Computed values

## Bi2 In3 S6 Sb1 (Cm, #8)
HSE06 hybrid DFT results
remark: doubtful: it includes the strain energy of another functional's geometry
formation energy referenced to the R3m phases of InBiS2 and InSbS2: -14.46 meV per atom